DFT results

InB5N3P3 [Amm2] by LDA -> ΔEf 0.01 eV per atom
CsCl-type SiRu [Pm-3m] by PET-OMat-S (machine-learned potential) (remark: without LO-TO splitting) -> highest-frequency Γ mode without LO–TO splitting 230 1/cm
MgCd5Se3Te3 [P3m1] by r2SCAN+SOC -> cell volume per atom 31.6 Å^3/atom
SrVAs2 [P21/c] by r²SCAN -> ΔEf -0.81 eV per atom